- 4H-SiC in P6$_3$mc, interstitial Fe atom (Fe$_{i}$), polytype 4H, charge state 0, 2 unpaired e⁻: PBEsol (remark: from a small supercell, whose images affect the defect strongly; rough, as its distortion may be an artifact of one k-point) distance from Fe to C (the nearest C) 1.87 Å, stretching force constant between Fe and C (the nearest C) 11.2 eV/Å², distance from Fe to C (the 2nd nearest C) 1.99 Å, stretching force constant between Fe and C (the 2nd nearest C) 9.5 eV/Å², distance from Fe to C (the 3rd nearest C) 2.02 Å, stretching force constant between Fe and C (the 3rd nearest C) 11.3 eV/Å²
- OH-terminated α-Al$_2$O$_3$(0001) with 15.3 bridging OH nm⁻², band of the O-H stretch of OH bonded to two Al (the lower in wavenumber of 2 such; 7 modes per cell), slab model with a cell area of 1.4 nm²: rev-vdW-DF2 mean length of the stretching bonds 0.972 Å
- reaction Mo(PhEt)2(g) + 16 HCOOH(g) → Mo(s) + 32 CO(g) + 26 H2(g), PhEt: ethylbenzene: ωB97M-V with measured sublimation enthalpies (remark: this method missed its lab check) reaction enthalpy at 298 K 25.22 eV
- gaseous Fe(hfac)3, hfac: hexafluoroacetylacetonato: PBE0-D3(BJ) (remark: a ground state's spin is unsure) energy of the doublet relative to the sextet 66.2 kJ/mol, energy of the quartet relative to the sextet 80.8 kJ/mol
- wurtzite-type Al$_{0.67}$Sc$_{0.33}$N containing Hf at 12.5% of cation sites and charge-balancing cation vacancies at 4.17% of cation sites, zero pressure, one Al$_{24}$Sc$_{16}$Hf$_6$N$_{48}$ SQS: PBEsol (remark: the same calculation in HSE06 missed its lab check) calculated band gap (counting any defect levels) 2.02 eV
- amorphous In-Ga-Zn oxide (In:Ga:Zn = 1:4:1), O atom (bonded to 2 Ga and 1 Zn; 3.43 Å from the defect) at an O vacancy holding one H (charge +1; as H on metal; the missing O was bonded to 3 Ga; nearest metals Ga at 1.8 Å, Ga at 2.3 Å, Ga at 2.8 Å, Ga at 3.0 Å and Ga at 3.1 Å): LAK on r2SCAN geometries (remark: such values missed their lab check; a learned potential made the glass) quadrupole coupling C_Q of ¹⁷O 4.86 MHz
- bare GaAs(001)-c(4×4) (β structure), reaction H2O(g) → OH* + H* (dissociative adsorption) at the two atoms of one dimer (bare As and bare As), middle dimer in its block, cell area 1.28 nm²: HSE06-D3(BJ)//r2SCAN+rVV10 (remark: not checked against measurements) adsorption energy before reaction (negative if bound) -0.28 eV, reaction energy (from the separated reactants to the product) 1.35 eV
- (Ca, Si)-codoped w-AlN with Ca on 16.7% and Si on 16.7% of cation sites, (0001)-oriented film at -1% biaxial strain, single Al$_{32}$Ca$_8$Si$_8$N$_{48}$ special quasirandom structure, monodomain: r2SCAN (remark: not checked against measurements; functionals disagree widely) piezoelectric constant e33 0.56 C/m²
- the gas-phase ligand exchange SnCl4 + Zn(C2H5)2 → Sn(C2H5)Cl3 + Zn(C2H5)Cl: PW6B95-D3(BJ)//ωB97X-D3(BJ) (remark: not checked against measurements) activation enthalpy at 298 K (from separated reactants, singlet path) 0.6 kJ/mol
- diamond-cubic Ge in Fd-3m, Hg on Ge's site, net spin 1 μB at charge -1 and 0 μB at charge -2: HISS (remark: such values missed their lab check) emission width at 0 K (electron capture at charge -1) 0.09 eV, emission width at 0 K (hole capture at charge -2) 0.06 eV
- amorphous MoO3 with 4.1 OH per nm² (a model of molybdenum's native oxide), reaction HfCp(NMe2)3 → Hf(C5H5)(NMe2)2* + NMe2* (HfCp(NMe2)3 = (cyclopentadienyl)tris(dimethylamido)hafnium), 1.46 nm² cell: r2SCAN+rVV10 (remark: one patch of a glass that a learned potential made) Hf-O distance at the transition state (a bond that the reaction forms) 2.09 Å, N-Mo distance at the transition state (a bond that the reaction forms) 2.08 Å, Hf-N distance at the transition state (a bond that the reaction breaks) 2.95 Å, lower bound on the transition state's imaginary frequency 81 cm-1
- amorphous HfO2 with 6.7 OH per nm², reaction O-H* + MoCl5 → O-MoCl4* + HCl at a full inhibitor layer of aniline (bound by aniline + OH* → C6H6N* + H2O; 4.2 per nm²), 1.19 nm² cell, gas at 10 Pa: transition-state theory on HSE06-D3(BJ)//r2SCAN+rVV10 (remark: not checked against measurements; one patch of a glass that a learned potential made; the adsorbed precursor is ionized, so this holds only at about one per cell; with estimated vibrations) log10 of the net rate per site in s⁻¹, ignoring competing reactions (250 °C) -15.3, log10 of the net rate per site in s⁻¹, ignoring competing reactions (400 °C) -12.3, log10 of the net rate per site in s⁻¹, ignoring competing reactions (550 °C) -10.4
- octafluorocyclobutane adsorbed on W(110), with half a layer of O in threefold hollows (2×1), coverage 0.88 per nm², intact: r2SCAN+rVV10 net Bader charge on the adsorbate -0.04 e, work function change on adsorption -0.06 eV
- gas-phase reaction Zr(CH2Ph)Cl3 → ZrCl3 + CH2Ph: ωB97M-V//PBE0-D3(BJ) (remark: not checked against measurements) bond dissociation enthalpy at 298 K 261.1 kJ/mol, Gibbs energy of reaction at 298 K and 1 bar 209 kJ/mol, Gibbs energy of reaction at 500 K and 1 bar 171 kJ/mol, Gibbs energy of reaction at 700 K and 1 bar 134 kJ/mol
- thermal ALD of Al3Sc on Al/Sc-terminated Al3Sc(111) from ScCp2Cl, then Al(CH3)2Cl, then H2, doses: 10 Pa for 2 s then 100 Pa for 10 s then 100 Pa for 10 s, with 5 s purges: a mean-field microkinetic model on rev-vdW-DF2 (worse than guessing on published processes) (remark: this model missed its lab check; the model has no sink for the precursor's carbon, so any that stays limits growth; saturation is unsure, as dense layers rebuild the surface; no growth of Al3Sc, with solid C favoured; that may be false, as this functional puts deposition too far uphill) net Al growth per cycle (100 °C) 0.00 atoms/nm², net Sc growth per cycle (100 °C) 0.00 atoms/nm²
- wurtzite GaN, P-on-N substitution adjacent to a N vacancy (P$_{N}$–V$_{N}$), at the energy minimum of the migration path: HSE06 (remark: a rival form or path lies close; not checked against measurements) relaxation volume (charge +1, Fermi level at the valence band top) 13.2 Å³, relaxation volume (charge +1, Fermi level at the conduction band bottom) 19.3 Å³
- bare Cu(111) surface, reacted SiHCl3 (split into Cl2HSi (on Cu) and Cl (on Cu)), coverage = 1.14/nm2: r2SCAN on r2SCAN+rVV10 geometries (remark: other products may be lower) work function with the adsorbate 5.18 eV
- reaction AsH$_2$Cl⁺(g) → AsH$_2$(g) + Cl⁺(g): ωB97M-V//ωB97X-D3(BJ) (remark: not checked against measurements) dissociation energy at 0 K 6.30 eV
- ZnGaInO$_4$ in P2/m, Sn-on-In substitution adjacent to an In vacancy (Sn$_{In}$–V$_{In}$), ordered cation arrangement, most stable geometry at each charge q: DD-r2SCAN (remark: not checked against measurements) relaxation volume (charge -2, Fermi level at the valence band top) -1.5 Å³, relaxation volume (charge -2, Fermi level at the conduction band bottom) -8.8 Å³, slope of the formation energy with tensile biaxial strain in the (001) plane (charge -2, Fermi level at the valence band top) 35 meV/%, slope of the formation energy with tensile strain under uniaxial stress along [100] (charge -2, Fermi level at the valence band top) 16 meV/%
- porous organosilicate glass (SiCOH) with a CH3:Si ratio of 2:3 (Si$_{27}$C$_{18}$O$_{45}$H$_{54}$ model), one HF molecule, site of lowest insertion energy in one supercell, nearest atom of the unperturbed glass 2.65 Å from its center, tightest contact H–O 1.66 Å: r2SCAN+rVV10 (remark: not checked against measurements; the glass is a bond-switching model) solution energy (from the free gas, negative if bound) -0.51 eV, zero-point correction to the solution energy 0.07 eV
- reaction Ir(C2H4)2Cp(g) + 3/2 Al(CH3)2Cl(g) → IrAl(s) + 1/2 AlCl3(g) + CpH(g) + 2 C2H4(g) + 3/2 C2H2(g) + 5/2 H2(g): ωB97M-V with measured sublimation enthalpies and rev-vdW-DF2's formation energy of the solid (remark: this method missed its lab check) reaction enthalpy at 298 K 3.00 eV
- Ru(chd)(CO)3 adsorbed on Ru/Si-terminated CsCl-type RuSi(110) precovered with 12.9 Si per nm², 1.7 nm² cell, chd: 1,3-cyclohexadiene: RPBE//rev-vdW-DF2 (remark: the same calculation in rev-vdW-DF2 missed its lab check on clean surfaces) adsorption energy (negative if bound) 0.49 eV, change in adsorption energy from the clean surface (positive if weaker) 0.13 eV
- periodic stack of TiO$_2$ and GeO$_2$ (001) layers sharing one rutile lattice, fully relaxed C2/m cell, repeat of 5 + 1 cation layers, referred to ideal rutile axes, a no longer than b: PBEsol (remark: not checked against measurements) lattice constant a 4.568 Å, lattice constant b 4.568 Å, lattice constant c 2.935 Å, volume per formula unit 30.62 Å³, largest deviation of a cell angle from 90° 0.2 degrees
- reaction SiOC(CH3)(CHC(CH3)(O))* → acac* + Si* on Si-terminated CoSi2(111), acac: acetylacetonate: r2SCAN+rVV10//rev-vdW-DF2 (remark: the same calculation in rev-vdW-DF2 missed its lab check) activation barrier from the adsorbed reactant 1.28 eV
- low-cristobalite SiO$_2$ (101) facet terminated by single silanols at 4.9/nm², Cl atom (in Cl4Ta; bonded to Ta; accepting an H bond from O; one of 3 alike) of the adsorbed product of the step O-H* + TaCl5 → O-TaCl4* + HCl, coverage = 0.61/nm2: r2SCAN on r2SCAN+rVV10 geometries (remark: the product may have lower forms) Bader charge of Cl (ground state) -0.57 e, Bader charge of Cl (with the core hole, counting its charge) 0.07 e, adsorbate's gain of Bader electrons with the core hole (which overstates the charge transfer) 0.14, range of the initial-state Cl 2p3/2 shifts over the like atoms (highest less lowest) 0.45 eV
- polar orthorhombic (Pca21) ZrO2 with Sc on 6.25% of the cation sites and compensating vacancies on 1.56% of the O sites, stress-free, one quasi-random Zr30Sc2O63 cell, uniform polarization reversal through the tetragonal structure: r2SCAN+rVV10 mean travel of the anions relative to the cations 0.540 Å, effective charge of an anion over its travel -1.97 e
- a free-standing (101) film of 5 cation layers cut from tetragonal (P42/nmc) ZrO2, indexed on a 3.6 × 3.6 × 5.2 Å cell, with 1 HCl taken up on each face per 45 Å² cell: one-shot HSE06 on r2SCAN+rVV10 orbitals and geometries (remark: not checked against measurements) surface energy (mean of both faces, relative to the crystal and free HCl at 0 K) 0.50 J/m2, energy relative to the bulk monoclinic (P21/c) phase and free HCl at 0 K 238.1 meV per cation, energy of the crystal that it was cut from relative to the bulk monoclinic (P21/c) phase 96.6 meV per cation, energy change from the bare film (per HCl taken up, negative if favorable) -1.876 eV
- gas-phase reaction TeMe(tBu) → TeMe + tBu: CCSD(T)//PBE0-D3(BJ) (remark: spin-orbit coupling is treated only roughly) bond dissociation enthalpy at 298 K 206.9 kJ/mol
- gas-phase dissociation Mo(NtBu)2(NH2)⁻ → Mo(NtBu)(NH2) + NtBu⁻: ωB97M-V//ωB97X-D3(BJ) (remark: not checked against measurements) dissociation energy at 0 K 5.60 eV
- Lu-doped m-ZrO$_2$ (P21/c), 6.25 cat% Lu, with 1.56% compensating O vacancies, zero pressure, one Zr$_{30}$Lu$_2$O$_{63}$ SQS: r2SCAN+rVV10 (remark: not checked against measurements) mean optical permittivity 4.81
- free pair of neutral phosphorus and tungsten atoms, lowest-energy spin-unrestricted solution found: scalar-relativistic r2SCAN net number of unpaired spins (0.25 Å apart) 1, net number of unpaired spins (0.3 Å apart) 1, net number of unpaired spins (0.35 Å apart) 1, net number of unpaired spins (0.4 Å apart) 1, net number of unpaired spins (0.45 Å apart) 1, net number of unpaired spins (0.5 Å apart) 1
- Nb_Mo in free-standing monolayer 2H-MoS$_2$ under 2% biaxial tensile strain: rev-vdW-DF2 (remark: not checked against measurements) formation energy when neutral (from bcc Nb and bcc Mo) -0.54 eV